compound; case; theory; remark; result
Ru(0001) surface covered by a quarter monolayer of oxygen on hcp sites in a (2×2) pattern; tetrakis(dimethylamido)hafnium adsorbed, slab cell with a surface area of 1.01 nm²; transition-state theory on r2SCAN+rVV10; "not checked against measurements; crowded by its periodic images"; "Arrhenius activation energy of molecular desorption (250 °C) 3.08 eV; log10 of the prefactor of molecular desorption in s⁻¹ (250 °C) 23.8; log10 of the rate constant of molecular desorption in s⁻¹ (150 °C) -12.9; log10 of the rate constant of molecular desorption in s⁻¹ (250 °C) -5.9; log10 of the rate constant of molecular desorption in s⁻¹ (350 °C) -1.1; log10 of the rate constant of molecular desorption in s⁻¹ (450 °C) 2.3"
pristine Mo(110); "MoO2Br2 adsorbed on a full inhibitor layer of (dimethylamino)trimethylsilane (bound by SiMe3(NMe2) → SiC5H14N* + ½ H2; 2.0 per nm²), slab cell with a surface area of 1.54 nm²"; transition-state theory on r2SCAN+rVV10; "not checked against measurements; the inhibitors move aside, over an unknown barrier; with estimated vibrations"; "Arrhenius activation energy of molecular desorption (400 °C) 4.83 eV; log10 of the prefactor of molecular desorption in s⁻¹ (400 °C) 18.2; log10 of the rate constant of molecular desorption in s⁻¹ (250 °C) -28.4; log10 of the rate constant of molecular desorption in s⁻¹ (400 °C) -18.0; log10 of the rate constant of molecular desorption in s⁻¹ (550 °C) -11.4"